Simulation summary

MgBeZn<sub>2</sub>Te<sub>4</sub> (space group P3m1)
functional: DFT (r2SCAN)
mean electron effective mass: 0.17 electron masses